{"formula": "Li4Si2TeSe4S", "sg": "Cm", "xc": "WC", "remark": "doubtful: it includes the strain energy of another functional's geometry", "alloy formation enthalpy from the Cmc21 parent compounds Li₂SiSe₂S and Li₂SiTeSe₂ [meV atom⁻¹]": 10.67}